First-principles data

| compound | symmetry | method | result |
|---|---|---|---|
| ordered LaIn1.5Ga0.5 | Fmmm, no. 69 | r2SCAN meta-GGA | λ_dip (reflectance) 520 nm; minimum reflectance of the dip 42 % |
| ZnSc2Te4 | Fd-3m, no. 227 | r2SCAN+rVV10 | number of 3d electrons per zinc atom in filled states 10; mean energy of the filled zinc 3d states measured from the Fermi level -7.36 eV; number of 3d electrons per scandium atom in filled states 1.7; mean energy of the filled scandium 3d states measured from the Fermi level -2.36 eV; number of 5s electrons per tellurium atom in filled states 1.8; mean energy of the filled tellurium 5s states measured from the Fermi level -11.02 eV |
| Ba3Ir2NbO9 | P63/mmc, no. 194 | r2SCAN meta-GGA | effective mass of holes in the a–b plane 2.6 m_e; m*h,∥c 2.0 m_e |
| GaPO3Se | P1, no. 1 | r2SCAN+SOC | r2SCAN band gap with spin-orbit coupling 3.50 eV |